DFT results

DFT (r2SCAN) gives Ta6B4C5 (#12) a formation energy of -0.57 eV per atom.
DFT (r2SCAN) predicts that Fe2ReSi (#139) has a formation energy of 0.04 eV per atom.
DFT (r2SCAN) predicts that La5YIr3 (#8) has a formation energy of -0.68 eV per atom.
DFT (r2SCAN) predicts that HfSnO4 (Amm2) has a formation energy of -2.81 eV per atom.
Measurements on CdAs2 (I4122) find a formation enthalpy of -17.5 kJ/mol (tetragonal, 298 K). hybrid DFT (HSE06) predicts that CdAs2 (#98) has a formation energy of -0.13 eV per atom.
DFT (r2SCAN) predicts that K8Sc9Zr18O18N18 (#8) has a formation energy of -2.51 eV per atom.
Experimentally, Ca3UO6 (phase not stated) has a formation enthalpy of -3305.4 kJ/mol (298.15 K, solution calorimetry). DFT (r2SCAN) predicts that Ca3UO6 (P21/c) has a formation energy of -3.40 eV per atom.
DFT (r2SCAN) predicts that TlAgMgCdSe4 (#17) has a formation energy of -0.67 eV per atom.
r2SCANh predicts that In14CrGe6S28 (P1) has a formation energy of -0.60 eV per atom.
HSE06+D3 gives KSnP (#160) a formation energy of -0.44 eV per atom.
DFT (r2SCAN) gives SrCa3Ni13 (#160) a formation energy of -0.03 eV per atom.
DFT (r2SCAN) predicts that Ta7B2C6 (#194) has a formation energy of -0.69 eV per atom.